DFT (r2SCAN) run on SrPd4AlSn2 (space group R-3m) finished: volume = 20.1 Å³ per atom
r2SCAN+rVV10 run on HgPuH2Cl8 (space group P-1) finished: volume = 25.1 Å³ per atom
r2SCAN+rVV10 run on Fr2LiAcCl6 (space group Fm-3m) finished: volume = 31.7 Å³ per atom
r2SCAN+rVV10 run on Na2CeSnI8 (space group P2/m) finished: volume = 40.4 Å³ per atom